When hexagonal Cu2GaGeLa2 [No. 187] is calculated with r2SCAN, the density is 6.763 g/cm³, the mean distance to the nearest neighbour is 2.726 Å, the lattice constant a is 4.285 Å, the lattice constant c is 8.450 Å and the mean distance from the Ga site to its 3 nearest neighbours is 2.474 Å. When Fe2RuIn3 [P4/mmm] is calculated with r2SCAN, the net moment is 0.86 μB/atom. When trigonal MnNiO6Pd [No. 149] is calculated with MGGAC, the computed band gap is 1.29 eV. When tetragonal GeScY [No. 129] is calculated with r²SCAN+SOC, the density of states within about 0.2 eV of the Fermi level is 0.722 states/eV per atom. We ran SevenNet-l3i5 (machine-learned potential) on Sc2InGaN4 [Pm] and found that its volume is 14.2 Å³/atom. We ran MS1 on tetragonal nickel digermanide (NiGe2) [No. 140] and found that its volume is 14.1 Å³/atom. When tetragonal germania (applied [001]–[110] shear of +1.5%) is calculated with SOGGA11 (remark: without LO-TO splitting), the top optical phonon is 808 cm-1. As measured, unstrained GeO2 (rutile, P42/mnm) has a highest zone-centre phonon of 870 cm⁻¹ (B2g Raman). When trigonal lithium indium telluride (LiInTe2) [No. 164] (uniaxially strained by +1.5% along [11-20], zero transverse strain) is calculated with r²SCAN+rVV10, the computed smallest direct gap is 1.197 eV. Experiment gives unstrained LiInTe2 (chalcopyrite, I-42d) a band gap of 1.46 eV. When cubic F3Sn [No. 225] is calculated with r2SCAN, the volume is 20.6 Å³/atom. We ran WC on hexagonal ordered Cs0.5Rb0.5LaO2 [No. 187] (-1.5% (0001) biaxial strain) and found that its mean in-plane stress, positive in tension is -3.010 GPa. We ran PBEsol on monoclinic ordered BaHf0.5Zr0.5P2 [No. 10] and found that its bulk modulus is 77 GPa. We ran PBEsol on Li2BeSi [F-43m] and found that its volume is 11.6 Å³/atom.